DFT results

Q: What does ωB97M-V//ωB97X-D3(BJ) give for the gas-phase dissociation GeH(NMe2)2⁻ → Ge(NMe2)2 + H⁻ (remark: not checked against measurements)?
A: The energy of dissociation at 0 K is 2.20 eV.

Q: What does rev-vdW-DF2 give for the formation of cyclo[CH(SiH)CHCHCHCH]* and H* from cyclo[CH(SiH2)CHCHCHCH]* on the Si termination of IrSi(011) (lattice constants b < a < c)?
A: The length of the breaking Si-H bond in the transition state is 1.98 angstrom, the imaginary frequency of the transition state (magnitude, rigid slab) is 140 cm-1, the total net Bader charge of the adsorbed species in the TS geometry is -0.57 e and the ΔE_ZPE‡ for the forward reaction is -0.04 eV.

Q: What does r2SCAN+rVV10 give for B1-phase ZnO with Li occupying 4.17% and Ga occupying 4.17% of cation sites (stress-free, one quasi-random Zn44Li2Ga2O48 cell)?
A: The Q_Bader(Zn), mean is 1.34 e, the Q_Bader(Ga), mean is 1.97 e, the Q_Bader(Li), mean is 0.90 e and the Q_Bader(O), mean is -1.34 e.

Task: estimate the HISS result for Ge dangling bond back-bonded to two Ge and one O near the GeO2/Ge(001) interface (0.9 Å into the Ge from interface 1, total charge +1, reaction: Ge-H + H in a bond of the channel → bare Ge + H2) (remark: one path at one site in one model; more than one step, with one saddle converged; not checked against measurements).
Answer: energy of the transition state with respect to a lone neutral dangling bond, a free H2 molecule and a hole at the Ge VBM 1.38 eV

Q: What does optB88-vdW//r2SCAN+rVV10 give for (cyclopentadienyl)tris(dimethylamido)hafnium adsorbed on a full inhibitor layer of thiophene (bound by thiophene → C4H4S*; 2.7 per nm²), less one molecule per cell, on bare W(110) surface (1.48 nm² cell) (remark: not checked against measurements; its electronic state is in doubt)?
A: The molecular adsorption energy (negative if bound) is -1.15 eV.

Task: estimate the PBE0-D3(BJ)/SMD//B3LYP-D4 result for Ti-O bond breaking by HF(aq) in TiO2 modeled as a TiF3-OTi(OH)3 cluster (3 further explicit waters, etchant at 1 mol/L, a path on which the metal first binds the new group) (remark: this method missed its lab check; no saddle was found, so a constrained structure stands in for it; includes the metal's uptake of water; the metal may hold too few waters; forms with a further bridge, which can be much lower, were left out).
Answer: ΔG(isolated reactants → transition state 2) for cleavage of the Ti–O bond at 25 °C 7.6 kJ mol⁻¹

Q: What does HSE give for a pair made of an oxygen vacancy defect and an oxygen vacancy defect (v_O–v_O) in alpha-quartz SiO2 (charge +1, spin 1/2, about C1 symmetry, nucleus: Si with 4 O at 1.58 to 1.81 Å, part of the defect, 4.85 Å from the atom with the most spin) (remark: this charge is never the stable one)?
A: The spin density integrated over the atom's Voronoi cell is 0.000 electrons.

Task: estimate the r2SCAN+rVV10 result for a free-standing (100) film of 4 cation layers cut from θ (C2/m) Al2O3 (indexed on a 11.8 × 2.9 × 5.6 Å cell, bare) (remark: not checked against measurements).
Answer: effective coordination number (ECoN) of cation layer 1, counted from the surface (average of the two surfaces) 4.5 and effective coordination number (ECoN) of cation layer 2, counted from the surface (average of the two surfaces) 4.9

Task: estimate the transition-state theory on optB88-vdW//r2SCAN+rVV10 result for the reaction O-H* + butanal → O-(butanal·H)* on O-terminated TiN(111) with 1 ML O on the sites of the next N layer and H on 1/3 of the O atoms (0.93 nm² cell, gas at 10 Pa) (remark: r2SCAN+rVV10 missed its lab check on sticking probabilities; the product can fall back, so it assumes a further step that takes 1 s).
Answer: log₁₀ of the net reaction rate per surface site (s⁻¹) at 150 °C, side reactions ignored -6.7, log₁₀ of the net reaction rate per surface site (s⁻¹) at 250 °C, side reactions ignored -8.3, log₁₀ of the net reaction rate per surface site (s⁻¹) at 350 °C, side reactions ignored -9.3 and log₁₀ of the net reaction rate per surface site (s⁻¹) at 450 °C, side reactions ignored -10.1

Q: What does r2SCAN+rVV10 give for Ba-substituted polar orthorhombic HfO2 with Ba on 3.12% of cation sites and 1.56% of the O sites vacant to compensate it ((111) film at +3% biaxial strain, one quasi-random Hf31BaO63 cell)?
A: The Born effective charge Z* of Ba (average) is 2.83 e, the Born effective charge Z* of Hf (average) is 5.18 e and the Born effective charge Z* of O (average) is -2.59 e.

Task: estimate the PBEsol + defect scattering theory result for Re2Al (space group I4/mmm) (remark: not checked against measurements).
Answer: dilute-limit residual resistivity increase per at.% of excess Re, off-stoichiometry accommodated by Re antisites on the Al sublattice 21.0 uOhm cm and dilute-limit residual resistivity increase per at.% of excess Al, off-stoichiometry accommodated by Al antisites on the Re sublattice 35.2 uOhm cm

Q: What does LAK on r2SCAN geometries give for a Zn atom (neighbours O at 1.90, 1.95 and 2.03 Å; nearest metal Zn at 2.66 Å; 2.04 Å from the defect) at an O vacancy (charge +1; the missing O was bonded to 1 In and 3 Zn; nearest metals Zn at 2.0 Å, Zn at 2.2 Å, In at 2.4 Å, Zn at 2.8 Å and Zn at 3.4 Å) in amorphous indium-zinc oxide (1:3 In:Zn) (remark: not checked against measurements; a learned potential made the glass; it may ionize in a larger cell; the isotropic part lacks core polarization; this form is never the stable one in HSE06)?
A: The ⁶⁷Zn isotropic hyperfine parameter A_iso is 97.0 MHz, the zinc-67 principal hyperfine parameter A of smallest magnitude is 87.0 MHz, the principal ⁶⁷Zn hyperfine coupling constant of intermediate magnitude is 97.0 MHz and the principal ⁶⁷Zn HFCC (largest in magnitude) is 105 MHz.

Q: What does r2SCAN+rVV10 give for the etch step Cl2(g) → Cl (held as an anion, near the surface but with no covalent bond to it) + Cl (on the site's own Si and its neighbour Ge), with the surface's Si-Ge (the named bond) parted (the first reaction of Cl2 near the Si-Ge dimer bond of (*Ge)(*GeCl)(*Si)SiCl) on Si0.5Ge0.5(100)-2×1 capped with one Cl per dimer atom (1.22 nm² cell) (remark: one random arrangement of the alloy)?
A: The ΔE_ZPE for the barrier measured from the adsorbed state is -0.01 eV, the ZPE correction to the transition-state energy (vs. separated reactants) is 0.00 eV, the ZPVE correction to the adsorption energy before reaction is 0.01 eV and the reaction ZPE change, ΔZPE_rxn (product minus separated reactants) is 0.03 eV.

Task: estimate the ωB97M-V//ωB97X-D3(BJ) result for gaseous WO2(NMe2)⁻ (anion of: (dimethylamido)dioxotungsten).
Answer: spin degeneracy of the electronic ground state 1

Task: estimate the HSE06 (relaxed in HSE06) result for an O vacancy in amorphous Ga2O3 (180-atom sample no. 1, Fermi level at the conduction band minimum, against ½O2) (remark: a learned potential made the glass; not checked against measurements).
Answer: E_f + Em (lowest formation energy, long-range migration barrier), q = +2 5.76 eV

Q: What does r2SCAN molecular dynamics give for the O recoil in HfO2 (monoclinic baddeleyite structure, axes a < b < c, β = 99°, bonded to 3 Hf, 192-atom cell at 0 K, kicked along [-1 -0.35 0.36], 68° from pointing at a bonded neighbour, on a line that passes 0.8 Å from the Hf atom 3.5 Å ahead, one trajectory after a recoil of 35.7 eV)?
A: The final number of hafnium vacancies (V_Hf) is 0.00, the final number of oxygen vacancies (V_O) is 1, the number of surviving interstitials, off-site atoms and antisites is 1, the N_repl (same-species replacements) is 1 and the final PKA distance d_final from its starting site is 3.6 angstrom.